Calculated properties

Ag2 Au1 Sr3 in Cmmm by r²SCAN -> lightness in the CIE L*a*b* color space 71, CIELAB a* 1, b* -9, CIELAB chroma C* 9
CoSO4 (cobalt sulfate) in I-4 by r2SCAN+U -> absolute value of eQV_zz/h at the sulfur nucleus 0.603 MHz, highest pure quadrupole resonance frequency of sulfur 0.301 MHz, oxygen electric field gradient (Vzz) 14.0 ×10²¹ V/m², ηQ(O) 0.20, absolute value of eQV_zz/h at the oxygen nucleus 8.66 MHz, highest pure quadrupole resonance frequency of oxygen 2.58 MHz
Na3OsO4(OH)2 in P21/m by r²SCAN -> per-atom electron population of the occupied Os(5d) states 4.8, normalized first moment of the occupied Os 5d projected density of states about the VBM -6.27 eV, per-atom electron population of the occupied O(2p) states 4.9, normalized first moment of the occupied O 2p projected density of states about the VBM -3.61 eV, per-atom electron population of the occupied H(1s) states 0.3, normalized first moment of the occupied H 1s projected density of states about the VBM -6.45 eV
Ca1 Ir2 La2 in P4/mbm by r²SCAN -> average Bader charge of Ca 1.03 e, average Bader charge of La 1.31 e, average Bader charge of Ir -1.83 e
FrUI6 in C2 by r2SCAN+U -> effective mass of electrons 14.00 m0
Na2LaBiSe4 in P2/m by r2SCAN+rVV10 -> per-atom electron population of the occupied Se(4p) states 4.8, normalized first moment of the occupied Se 4p projected density of states about the VBM -1.54 eV
Ba2 Sb2 Sn1 in Immm by r2SCAN+rVV10 -> cell volume per atom 35.7 A^3/atom
Mo1 N2 O1 Sr1 in Pmc2_1 by r²SCAN -> per-atom electron population of the occupied Mo(4d) states 3.7, normalized first moment of the occupied Mo 4d projected density of states about the VBM -4.39 eV, per-atom electron population of the occupied O(2p) states 5.0, normalized first moment of the occupied O 2p projected density of states about the VBM -3.40 eV, per-atom electron population of the occupied N(2p) states 4.1, normalized first moment of the occupied N 2p projected density of states about the VBM -2.70 eV
BaY2MgO5 in Immm by r2SCAN shifted to the HSE06 gap -> refractive index for 589 nm light polarised parallel to the a-axis 1.96, refractive index along the b axis at 589 nm 1.98, c-axis refractive index at 589 nm 1.98
TlNpNbO6 in P-31c by r2SCAN+U -> formation energy -2.56 eV/atom
Ag1 Al1 Ca1 in P-6m2 by r²SCAN -> 3d-projected local density of states at the Fermi level per eV per calcium atom 0.41, 4d-projected local density of states at the Fermi level per eV per silver atom 0.055, 3p-projected local density of states at the Fermi level per eV per aluminum atom 0.86
Cu1 Mn1 Pt14 in P4/mmm by r²SCAN -> magnetization M 0.00 Bohr magnetons per atom